Simulation summary

With r2SCAN+rVV10, we obtain for LiMnFeO4 (Imma) an enthalpy of formation of -2.0 eV atom⁻¹.
With r2SCAN, we obtain for Lu2Co2Ga (Immm) an enthalpy of formation of -0.4 eV atom⁻¹.
Calculations on Eu2FeH6 (Fm-3m) with r2SCAN yield an enthalpy of formation of -0.6 eV atom⁻¹.
With r2SCAN, we obtain for Ce2ThN (P4/nmm) an enthalpy of formation of -0.8 eV atom⁻¹.